According to r2SCAN, PtPdTa2 (Cmmm) has an ε′(633 nm) of -8.6 and an Im(ε) at 633 nm of 24. According to r2SCAN, Pd2PrSi (Pnma) has an ε′(633 nm) of -0.37 and an Im(ε) at 633 nm of 21. According to r2SCAN, Ba2AuIn (P4/mmm) has an ε′(633 nm) of -4.5 and an Im(ε) at 633 nm of 11. At the r2SCAN level, GaCuCoMn (F-43m) shows an ε′(633 nm) of -3.9 and an Im(ε) at 633 nm of 13. According to r2SCAN, La2IrIn8 (P4/mmm) has an ε′(633 nm) of -7.5 and an Im(ε) at 633 nm of 26. At the r2SCAN level, InPtNiMg (F-43m) shows an ε′(633 nm) of -0.39 and an Im(ε) at 633 nm of 14. At the r2SCAN level, Ir2WMg (P4/mmm) shows an ε′(633 nm) of -1.9 and an Im(ε) at 633 nm of 30. According to r²SCAN+rVV10, Yb3SbIBr2 (P4/mmm) has an ε′(633 nm) of 6.3 and an Im(ε) at 633 nm of 2.6. At the r2SCAN level, Pt3Pd4Zr (Immm) shows an ε′(633 nm) of -9.3 and an Im(ε) at 633 nm of 34. At the r²SCAN+rVV10 level, Ir2La6AsSe3 (C2/m) shows an ε′(633 nm) of 9.6 and an Im(ε) at 633 nm of 3.3. According to r2SCAN, RhAgSe4 (P2/m) has an ε′(633 nm) of 2.5 and an Im(ε) at 633 nm of 18. According to r2SCAN, Pt7GaGe2Bi2 (I4/mmm) has an ε′(633 nm) of 0.18 and an Im(ε) at 633 nm of 23. At the r2SCAN level, GaCuY (P6_3/mmc) shows an ε′(633 nm) of -7.6 and an Im(ε) at 633 nm of 10. According to r2SCAN, IrRhRuTi (Pmmm) has an ε′(633 nm) of 4.5 and an Im(ε) at 633 nm of 38. According to r2SCAN, In5Pd2Sr (Immm) has an ε′(633 nm) of -14 and an Im(ε) at 633 nm of 21. At the r2SCAN level, InY6La (P4/mmm) shows an ε′(633 nm) of -4.4 and an Im(ε) at 633 nm of 16.